Q: What does DFT-HSE06 give for amorphous Ge29Ga14Te57 (remark: a learned potential made the glass)?
A: The calculated gap without tail states is 1.311 eV.

Q: What does r2SCAN+D3 give for Ge₃₄Si₁₄Se₁₁.₄S₄₀.₆ glass (at.%) (remark: a learned potential made the glass)?
A: The calculated gap without tail states is 1.850 eV.

Q: What does DFT-HSE06 give for As₂₃Sb₂₁S₅₆ glass (at.%) (remark: a learned potential made the glass)?
A: The calculated gap without tail states is 2.401 eV.

Task: estimate the r2SCAN+D3 result for Ga₇Ge₁₀As₄₂Te₄₁ glass (at.%) (remark: a learned potential made the glass).
Answer: calculated gap without tail states 1.134 eV

Task: estimate the DFT-HSE06 result for Ge₇Si₆As₃₉S₄₈ glass (at.%) (remark: a learned potential made the glass).
Answer: calculated gap without tail states 2.496 eV

Task: estimate the DFT-HSE06 result for amorphous Sb25Te66Se9 (remark: a learned potential made the glass).
Answer: calculated gap without tail states 1.110 eV

Q: What does DFT-HSE06 give for Si₈As₄₃Se₂₆.₉S₂₂.₁ glass (at.%) (remark: a learned potential made the glass)?
A: The calculated gap without tail states is 2.391 eV.

Task: estimate the DFT-HSE06 result for Si₉As₃₅Te₄₃.₇S₁₂.₃ glass (at.%) (remark: a learned potential made the glass).
Answer: calculated gap without tail states 1.569 eV

Q: What does DFT-HSE06 give for amorphous Si20Ge17As5Te58 (remark: a learned potential made the glass)?
A: The calculated gap without tail states is 1.542 eV.

Q: What does DFT-HSE06 give for As₄₃Se₅₇ glass (at.%) (remark: a learned potential made the glass)?
A: The calculated gap without tail states is 2.128 eV.

Q: What does r2SCAN+D3 give for Ge₂₄Sb₂₀Te₅.₆Se₅₀.₄ glass (at.%) (remark: a learned potential made the glass)?
A: The calculated gap without tail states is 1.490 eV.

Q: What does DFT-HSE06 give for Ge₃₅Sb₇Te₅₈ glass (at.%) (remark: a learned potential made the glass)?
A: The calculated gap without tail states is 1.079 eV.